Calculations on Ca on a lattice site (CaC) in cubic diamond (carbon) (charge +2, 2 unpaired electrons, no free-carrier scattering, 1e20 defects/cm³) with r2SCAN + T-matrix and Boltzmann transport (remark: this method missed its lab check on dopants that give free carriers; leaves out scattering by the defect's spin or reorientation; rough, as its spin state depends on the k-points) yield an average phonon-defect scattering rate at 4 THz due to force-constant changes only of 6.0 ns⁻¹, an average phonon-defect scattering rate at 6 THz due to force-constant changes only of 180 ns⁻¹, an average phonon-defect scattering rate at 8 THz due to force-constant changes only of 530 ns⁻¹, an average phonon-defect scattering rate at 12 THz due to force-constant changes only of 90 ns⁻¹, an average phonon-defect scattering rate at 16 THz due to force-constant changes only of 170 ns⁻¹ and an average phonon-defect scattering rate at 24 THz due to force-constant changes only of 140 ns⁻¹.
With PBEsol (partly with r2SCAN force constants) + T-matrix and Boltzmann transport, we obtain for the Ti interstitial (Ti<sub>i</sub>) in 4H-silicon carbide (4H polytype, charge +2, 2 unpaired electrons, no free-carrier scattering, 1e20 defects/cm³) (remark: the same calculation in r2SCAN missed its lab check on dopants that give free carriers; the defect's scattering is probably a little low; leaves out scattering by the defect's spin or reorientation; from a small supercell, whose images affect the defect strongly; the force constants are rough) an average phonon-defect scattering rate at 2 THz due to force-constant changes only of 0.087 ns⁻¹, an average phonon-defect scattering rate at 3 THz due to force-constant changes only of 0.51 ns⁻¹, an average phonon-defect scattering rate at 4 THz due to force-constant changes only of 1.9 ns⁻¹, an average phonon-defect scattering rate at 6 THz due to force-constant changes only of 44 ns⁻¹, an average phonon-defect scattering rate at 8 THz due to force-constant changes only of 99 ns⁻¹ and an average phonon-defect scattering rate at 12 THz due to force-constant changes only of 180 ns⁻¹.